Computed values

| formula | case | theory | remark | elastic constant C44 [GPa] | elastic constant C55 [GPa] | elastic constant C66 [GPa] |
|---|---|---|---|---|---|---|
| cation-codoped polar orthorhombic HfO2 containing La (3.12% of cation sites) and V (3.12% of cation sites) | at zero stress, single quasirandom Hf30LaVO64 supercell without domain walls, tensor axes: 1 long axis, 3 along P (P = 0 in fluorite) | LDA | not checked against measurements | 87 | 79 | 127 |
| cation-codoped polar orthorhombic HfO2 containing Ca (6.25% of cation sites) and W (6.25% of cation sites) | at zero stress, single quasirandom Hf28Ca2W2O64 supercell without domain walls, tensor axes: 1 long axis, 3 along P (P = 0 in fluorite) | r2SCAN | not checked against measurements | 89 | 82 | 122 |
| polar orthorhombic (Pca21) ZrO2 with Sn on 6.25% of the cation sites | (001) film at 0% biaxial strain, one quasi-random Zr30Sn2O64 cell, single domain, axis 1 the long one and 3 along the polarization as counted from fluorite | PBEsol | not checked against measurements | 81 | 77 | 117 |
| polar orthorhombic (Pca21) Hf0.25Zr0.75O2 with Gd on 6.25% of the cation sites and compensating vacancies on 1.56% of the O sites | stress-free, one quasi-random Zr23Hf7Gd2O63 cell, single domain, axis 1 the long one and 3 along the polarization as counted from fluorite | PBEsol | not checked against measurements | 78 | 74 | 108 |
| Ge-alloyed polar Pca2₁ Hf0.75Zr0.25O2 with Ge on 3.12% of cation sites | at zero stress, single quasirandom Hf23Zr8GeO64 supercell without domain walls, tensor axes: 1 long axis, 3 along P (P = 0 in fluorite) | r2SCAN+rVV10 | not checked against measurements | 92 | 87 | 129 |
| polar o-phase Hf0.5Zr0.5O2 (Pca21, No. 29) with Se at an anion-site fraction of 1.56% | at zero stress, single quasirandom Hf16Zr16O63Se supercell without domain walls, tensor axes: 1 long axis, 3 along P (P = 0 in fluorite) | LDA | not checked against measurements | 86 | 94 | 124 |
| Sn-alloyed polar Pca2₁ Hf0.5Zr0.5O2 with Sn on 6.25% of cation sites | (111) film with ε_xx = ε_yy = -2% in the film plane, one quasirandom Hf15Zr15Sn2O64 supercell, monodomain, index 1 for the long axis, index 3 for the polarization direction relative to fluorite | r2SCAN+rVV10 | not checked against measurements | 97 | 102 | 142 |
| polar o-Hf0.5Zr0.5O2 with 3.12% of the cations replaced by Zn and 1.56% of the O sites left vacant as compensation | (111) film with ε_xx = ε_yy = +2% in the film plane, one quasirandom Zr16Hf15ZnO63 supercell, monodomain, index 1 for the long axis, index 3 for the polarization direction relative to fluorite | PBEsol | not checked against measurements | 71 | 59 | 95 |